Computed values

Formula, Space group, System, Theory, Remark, Result
LaYAl2O6, P4/mmm, -, LDA, doubtful: it includes the strain energy of another functional's geometry, energy of mixing from LaAlO3 and YAlO3 in the Pm-3m structure 6.314 meV/atom
ordered RuGe0.25Si0.75, R3, "neutral Si vacancy, 32-site supercell", revTPSS, -, theoretical gap between filled and empty levels 0.000 eV